GGA-PBEsol run on (110) rocksalt RbH surface, film 8.4 angstroms in thickness finished: IP = 3.15 eV
HSE06@PBE run on (100) Si5C3Ge2 surface in C2, film 15.3 angstroms in thickness finished: IP = 4.94 eV